1. adsorbed Ir monomer on Rh(111) stretched biaxially by 1.5%: DFT-PBEsol (remark: functionals disagree on its spin) closest Rh separation at the diffusion saddle point (lowest-barrier hop) 2.36 Å, transition-state height above the clean surface's topmost atom, for the lowest-barrier hop 1.79 Å, net atomic charge from Bader analysis at the saddle of the easiest hop -0.13 e, absolute Hirshfeld spin moment of the adatom at the saddle point of the easiest hop 0.52 μB